Calculated properties

At the r2SCAN with HSE06 band edges level, Mn_Sr in Sr2OCN2 (space group R-3m) (defect formation energy minimized over growth conditions) shows a formation energy with Fermi level in mid gap of 1.45 eV.

At the r2SCAN + spin-orbit coupling level, Ti3VIr2 (space group P-3m1) shows an orbital moments (spins along c, V) of 0.029 μB, an orbital moments (spins along a, V) of 0.018 μB and an orbital moments (spins along a, Ir) of 0.008 μB.

According to r2SCAN, PdFe2O5 (space group C2/c) has a Neel temperature of 412 K and a slowest magnon speed of 7.9 km/s.

According to r2SCAN with HSE06 band edges, Nb_W in WSb2O6 (space group P-1) (2i site at (0.27, 0.77, -0.0), under the growth conditions most favorable for the defect) (remark: further charges may be stable) has a formation energy with Fermi level at valence band top (charge 0) of 1.44 eV and a formation energy with Fermi level at valence band top (charge -1) of 1.97 eV.

According to r2SCAN + spin-orbit coupling, ZnPtRhV (space group P4mm) has an orbital moments (spins along a, V) of 0.018 μB.

At the r2SCAN + spin-orbit coupling level, CrSc6Sb2 (space group P-62m) shows a magnetic anisotropy constant of -0.0053 MJ/m³ and a magnetic anisotropy energy of -0.0068 meV per magnetic atom.

According to r2SCAN, PtPd3V (space group Cmcm) has a field gradient Vzz (Pt) of -16.4 ×10²¹ V/m² and a field gradient's asymmetry (Pt) of 0.12.

According to r2SCAN, the 119Sn nuclear gamma resonance (NGR) spectrum of SnY5Si2 (space group I4/mcm) has a quadrupole splitting (Sn) of 0.00 mm/s and a field gradient Vzz (Sn) of 0.02 ×10²¹ V/m².

At the r2SCAN level, the 197Au nuclear gamma resonance (NGR) spectrum of Ga2AuCu4 (space group Immm) shows a quadrupole splitting (Au) of -1.67 mm/s, a field gradient Vzz (Au) of -14.4 ×10²¹ V/m² and a field gradient's asymmetry (Au) of 0.76.

According to r2SCAN+rVV10, glassy BN (atomic ratio B:N = 54:46, 2.716 g/cm3) (remark: a learned potential made the glass) has a Young's modulus of 380.567 GPa, a mean coordination of 3.515, a mean bond length of 1.540 Å, a formation energy of -0.832 eV/atom and a pressure of -1.917 GPa.

According to r2SCAN with HSE06 band edges, Ti_Nb in Ba3Nb2O18P4 (space group P-1) (defect formation energy minimized over growth conditions) has a formation energy with Fermi level at valence band top (charge 0) of 1.67 eV and a formation energy with Fermi level at valence band top (charge -1) of 3.21 eV.

At the GW (G0W0 from r2SCAN) level, Co5Nb4Sb5 (space group I-4) shows a calculated least direct gap of 1.43 eV, a quasiparticle weight at valence top of 0.70, a quasiparticle weight at conduction bottom of 0.70, a calculated band gap with spin-orbit coupling of 1.24 eV and a calculated least direct gap with spin-orbit coupling of 1.41 eV.